Task: estimate the HSEsol result for a sheet of WTe2 (+1% biaxial strain in its plane).
Answer: electron affinity χ 3.57 eV

Task: estimate the HSE06+D4 result for a two-dimensional (2D) nanosheet of BiInS3 (remark: doubtful).
Answer: electron affinity χ 4.50 eV

Q: What does HSE03 give for a two-dimensional (2D) nanosheet of Mn2AsPO6 (remark: not the ground state; doubtful)?
A: The electron affinity χ is 2.86 eV.

Q: What does r²SCAN give for a two-dimensional (2D) nanosheet of Ga4SeS3 (uniaxially strained in-plane by +1.6%, normal to a shortest lattice vector) (remark: doubtful)?
A: The electron affinity χ is 3.75 eV.